Formula & Theory & Product of λ and the phonons' mean square energy in r2SCAN, with any correction for spin-orbit coupling [meV²] & Logarithmic mean energy of the phonons that couple in r2SCAN, with any correction for spin-orbit coupling [meV] \\
\hline
Hf$_2$SnN MAX phase & Eliashberg theory (on r²SCAN's linear response, with PBEsol's spin-orbit correction) & 456 & 19.1 \\